## F$_{10}$HPPb$_2$(101) slab (No. 2), Pb-terminated, with F beneath
r2SCAN+rVV10 results
E$_{surf}$: 0.38 J/m2

## BaMgTe2 (Pnma), N on Te's site, site 4c at 0.13 0.25 0.75
r2SCAN+rVV10 with HSE06 band edges results
emission linewidth at room temperature for electron capture by the 0 charge state: 0.41 eV

## CsHgS$_3$Sn (No. 12)
r2SCAN+rVV10 results
ΔH$_f$: -0.68 eV/atom

## Cu2HgSiSe2S2 (Fmm2), Cu vacancy, in the growth that favours it most
r2SCAN with HSE06 band edges results
energy of formation for net charge 0 with the electron chemical potential at the VBM: 0.98 eV
energy of formation for net charge -1 with the electron chemical potential at the VBM: 1.02 eV

## S$_3$TaTl (No. 62), N-for-S substitution (N$_{\mathrm{S}}$), 4c position, (x, y, z) = (0.48, 0.25, 0.1)
r2SCAN with HSE06 band edges results
remark: further charges may be stable
unpaired-electron count n$_{unp}$ at a net charge of 0: 1
unpaired-electron count n$_{unp}$ at a net charge of -1: 0.00

## β-distrontium silicate (No. 14), O monovacancy (V$_{\mathrm{O}}$), Wyckoff 4e, x = 0.15, y = 0.68, z = 0.64
r2SCAN with HSE06 band edges results
remark: further charges may be stable
full width at half maximum of the emission band at room temperature for hole capture at charge 0: 0.76 eV

## P$_4$Ru$_6$Sc(20-21) slab (No. 187), terminated by a half-occupied layer of P, with P and 2 P beneath
r2SCAN meta-GGA results
work function Φ: 4.68 eV

## CaF$_{12}$Nb$_2$ (No. 5)
r2SCAN+rVV10 results
electron affinity of the monolayer: 4.58 eV
monolayer thickness t (top to bottom atomic plane): 7.22 angstrom
interlayer spacing in the crystal: 9.60 angstrom
shortest interlayer contact: 2.80 angstrom

## RbBS3 (P21/c), N on S's site, site 4e at 0.06 0.7 0.87
HSE06 hybrid DFT results
(0/+) donor level above the valence band: 0.72 eV
(0/+) donor level below the conduction band: 2.75 eV
(−/0) acceptor level above the valence band: 1.35 eV
(−/0) acceptor level below the conduction band: 2.12 eV

## MgO$_5$Te$_2$ (No. 60), Cl-for-O substitution (Cl$_{\mathrm{O}}$), Wyckoff 8d, x = 0.19, y = 0.21, z = 0.18
r2SCAN with HSE06 band edges results
full width at half maximum of the emission band at room temperature for hole capture at charge -1: 0.58 eV

## TaTe4 (P4/mcc), (110) surface, ending in Te over Te and Ta
r2SCAN+rVV10 results
outward relaxation of surface Te atoms relative to the slab center: -0.12 angstrom

## double perovskite Ba2CoMoO6(100) surface, terminated by CoMoO4 over O, from the bulk band edges
r2SCAN+U results
CBM depth below vacuum: 4.11 eV

## LaPd$_4$Sb(110) slab (No. 65), terminated by a half-occupied layer of PdSb, with Pd beneath
r2SCAN meta-GGA results
E$_{surf}$: 1.26 J/m2

## ordered Mg$_{0.125}$Zn$_{0.875}$Se (No. 216), Al-for-Mg substitution (Al$_{\mathrm{Mg}}$)
r2SCAN with HSE06 band edges results
(0/+) donor level above the valence band: 2.47 eV
(0/+) donor level below the conduction band: 0.02 eV

## Cs$_3$F$_6$Tb(100) slab (No. 225), terminated by a half-occupied layer of Cs, with F beneath, from the bulk band edges
HSE06 hybrid DFT results
remark: 4f levels left out
ionization potential (IP): 7.82 eV

## CaGe(PO4)2 (C2/c), (311) surface, ending in O over half a plane of O and O, from the bulk band edges
HSE06 hybrid DFT results
ionization potential (IP): 9.50 eV

## Mg2ZnSb2 (P3m1), (01-11) surface, ending in Sb over Mg, from the bulk band edges
r2SCAN meta-GGA results
CBM depth below vacuum: 4.44 eV

## diamond-cubic germanium (No. 227), P at a substitutional site (P$_{\mathrm{Ge}}$)
r2SCAN with HSE06 band edges results
(0/+) donor level above the valence band: 0.74 eV
(0/+) donor level below the conduction band: 0.02 eV
experimental value: Ge (Fd-3m): defect level below the conduction band = 12 meV (for P, donor ground state), defect level below the conduction band = 0.012 eV (for P, shallow donor)

## zinc-blende InP (F-43m), P vacancy
HSE06 hybrid DFT results
metastable (2+/3+) triple donor level above the valence band: 0.46 eV
metastable (2+/3+) triple donor level below the conduction band: 0.89 eV
metastable (+/2+) double donor level above the valence band: 0.11 eV
metastable (+/2+) double donor level below the conduction band: 1.24 eV
metastable (0/+) donor level above the valence band: 1.22 eV
metastable (0/+) donor level below the conduction band: 0.13 eV

## AgRu2(P2O7)2 (P-1), (001) surface, ending in half a plane of AgRu over O
r2SCAN meta-GGA results
mean in-plane tensile surface stress: -0.5 N/m

## wurtzite aluminium nitride (No. 186), S-for-N substitution adjacent to a C-for-N substitution (S$_{\mathrm{N}}$–C$_{\mathrm{N}}$)
HSE06 hybrid DFT results
pairing energy for Fermi energy at mid-gap (positive = bound): 0.58 eV
pairing energy for Fermi energy at the conduction band edge (positive = bound): 0.28 eV
pairing energy for neutral pair from neutral constituents (positive = bound): 4.19 eV

## scandium triiodide (ScI$_3$) (No. 148)
r2SCAN+rVV10 results
electron affinity of the monolayer: 4.06 eV
monolayer thickness t (top to bottom atomic plane): 3.35 angstrom
layer strain upon isolation from the bulk: 0.3 %
interlayer spacing in the crystal: 6.80 angstrom
shortest interlayer contact: 4.18 angstrom

## pyrochlore bismuth iridate, dilute V solute
r2SCAN meta-GGA results
remark: it replaces Ir; with a chemical potential of -0.69 eV for the replaced atom
impurity solution energy relative to its pure element: -5.58 eV

## SrCu2O2 (I41/amd), neutral O vacancy, O-rich
r2SCAN meta-GGA results
E$_f$ (unrelaxed): 4.75 eV
total magnetic moment change ΔM: 0.0 Bohr magnetons